At the r²SCAN level, La2RuSn2 (C2/m) shows a Sn 5s orbital occupancy per atom of 1.3, a band center ε_5s − E$_{F}$ of occupied Sn states of -7.35 eV, a Sn 5p orbital occupancy per atom of 2.7 and a band center ε_5p − E$_{F}$ of occupied Sn states of -2.20 eV. At the r²SCAN level, PdAu2Sn3 (R-3c) shows a volume-normalized absorption cross section of a small nanosphere in water (400–700 nm) of 15 μm²/μm³ and a volume-normalized absorption cross section of a small nanosphere in water (700–1350 nm) of 3.1 μm²/μm³. Experiment gives Al3Ba3P5 (R-3c) a density of 3.624 g/cm³ (rhombohedral, 200 K, X-ray density). At the r2SCAN+rVV10 level, Al$_{3}$Ba$_{3}$P$_{5}$ (R$\bar{3}$c, no. 167) shows a G of 23.6 GPa, a tensile modulus of 60.3 GPa, a ν of 0.28, a calculated density of 3.62 g/cm^3, a B of 45.1 GPa and a Ranganathan–Ostoja-Starzewski anisotropy index of 0.55. At the r²SCAN level, NpPtCaO$_{6}$ (P$\bar{3}$1c, no. 163) shows a calculated band-gap energy of 1.78 eV.